Within PBEsol, the (11-20) surface of RuIr in P-6m2 (8.1 Å film) is found to have a density of states within about 0.2 eV of the Fermi level of 1.522 states/eV per atom.
Within revPBE, the (110) surface of rock salt indium phosphide in Fm-3m (film thickness 7.7 Å) is found to have a density of states within about 0.2 eV of the Fermi level of 0.352 states/eV per atom.
Within PBE, the (10-11) surface of CdAl4 in R-3m (film thickness 7.5 Å) is found to have a density of states within about 0.2 eV of the Fermi level of 0.412 states/eV per atom.
The (010) surface of PdPTe in Cm (film thickness 7.3 Å) was studied in LDA, where its density of states within about 0.2 eV of the Fermi level equals 0.319 states/eV per atom.
niobium carbide in F-43m was studied in PW91, where its density of states within about 0.2 eV of the Fermi level equals 0.505 states/eV per atom and its mean Fermi velocity equals 5.266 10⁵ m/s.
The (0001) surface of samarium in R-3m (film thickness 6.1 Å) was studied in WC, where its density of states within about 0.2 eV of the Fermi level equals 8.132 states/eV per atom, its spin polarisation near the Fermi level equals 85.77 % and its largest spin moment on one atom equals 5.929 μB.
BaHfZn2 in P4/mmm was studied in rev-vdW-DF2, where its density of states within about 0.2 eV of the Fermi level equals 0.677 states/eV per atom and its mean Fermi velocity equals 3.980 10⁵ m/s.
Within PBE, a (010) film of TiPtSi2 (about 9 Å thick (on the ordered crystal's own axes), with Ge for the outermost Si) is found to have a density of states within about 0.2 eV of the Fermi level of 0.610 states/eV per atom.
Within PBEsol, the (11-20) surface of HfZrCN in R3m (4.9 Å film) (remark: doubtful) is found to have a density of states within about 0.2 eV of the Fermi level of 0.457 states/eV per atom.
The (110) surface of ScTaGa2As2 in F222 (film thickness 8.8 Å) was studied in PBE+rVV10L, where its density of states within about 0.2 eV of the Fermi level equals 0.303 states/eV per atom.
Within PBE, the (11-20) surface of LuAuGe in P63mc (film thickness 4.3 Å) is found to have a density of states within about 0.2 eV of the Fermi level of 0.359 states/eV per atom.
Within SCAN, auricupride (AuCu3) is found to have a density of states within about 0.2 eV of the Fermi level of 0.267 states/eV per atom.